Computed values

Task: estimate the GGA-PBEsol result for the (11-20) surface of Co4PtNi3 (R3m) (3.8 Å film).
Answer: largest spin moment on one atom 1.983 μB

Task: estimate the SOGGA result for the strontium manganese fluoride SrMnF6 (R-3m).
Answer: largest spin moment on one atom 2.688 μB

Q: What does r²SCAN give for a neutral Ga vacancy (site 1 of 3) in Ga5Al2As7 (Imm2) (28-atom cell)?
A: The largest spin moment on one atom is 0.206 μB.

Q: What does r²SCAN give for the calcium cobalt copper oxide Ca2CoCuO4 (Cmmm) (remark: doubtful)?
A: The largest spin moment on one atom is 2.415 μB, the density of states within about 0.4 eV of the Fermi level is 0.429 states/eV per atom and the spin polarisation near the Fermi level is -37.39 %.

Task: estimate the HSE result for a (100) film of EuZnSbF (about 8 Å thick, with P for the outermost Sb).
Answer: largest spin moment on one atom 6.837 μB

Task: estimate the GGA-PBEsol result for the (11-20) surface plane of silver copper fluoride AgCuF6 (R-3) (film thickness 13.1 Å) (remark: doubtful).
Answer: largest spin moment on one atom 0.360 μB

Task: estimate the HSE12 result for the (11-20) surface of BaVRuO6 (P312) (7.7 Å film) (remark: not the ground state).
Answer: largest spin moment on one atom 1.294 μB

Q: What does HSEsol give for the (100) surface of Li2TlMnBr6 (P-1) (15.6 Å film)?
A: The largest spin moment on one atom is 4.059 μB.